Simulation summary

| formula | space group | case | theory | result |
|---|---|---|---|---|
| ScNbP | Pnma | (010) face, 10.6 Å film | DFT (PBEsol) | avg. NN distance r_NN 2.568 Å; height difference between the highest and lowest nuclei in the film 8.767 Å; minimum atomic pair distance r_min 2.501 Å |
| AgCu4Al2 | I4/mmm | (100) face, 7.5 Å film | DFT (r2SCAN) | avg. NN distance r_NN 2.495 Å; height difference between the highest and lowest nuclei in the film 5.971 Å; minimum atomic pair distance r_min 2.425 Å |
| WMoS3Se | Pm | sheet, 1 layer | rev-vdW-DF2 | avg. NN distance r_NN 2.428 Å; vertical distance between the top and bottom atoms 3.301 Å; cell parameter a 3.202 Å; length of lattice vector b 5.537 Å |
| YAu4Zn3 | R-3m | (10-10) surface, 3.8 Å film | DFT (PBEsol) | avg. NN distance r_NN 2.635 Å; height difference between the highest and lowest nuclei in the film 3.831 Å; minimum atomic pair distance r_min 2.548 Å |
| PbClBr | Pnma | (110) surface, 3.9 Å film | hybrid DFT (HSE06) | avg. NN distance r_NN 2.691 Å; height difference between the highest and lowest nuclei in the film 3.546 Å; minimum atomic pair distance r_min 2.611 Å |
| La2SnSe5 | Pbam | (100) face, 8.1 Å film | DFT (r2SCAN) | avg. NN distance r_NN 2.812 Å; height difference between the highest and lowest nuclei in the film 7.151 Å; minimum atomic pair distance r_min 2.603 Å |
| MnAl3 | P4_2/mnm | (100) face, 15.5 Å film | DFT (r2SCAN) | avg. NN distance r_NN 2.424 Å; height difference between the highest and lowest nuclei in the film 14.65 Å; minimum atomic pair distance r_min 2.395 Å |
| AgCu9 | C2/m | (100) face, 12.1 Å film | DFT (r2SCAN) | avg. NN distance r_NN 2.478 Å; height difference between the highest and lowest nuclei in the film 11.22 Å; minimum atomic pair distance r_min 2.411 Å |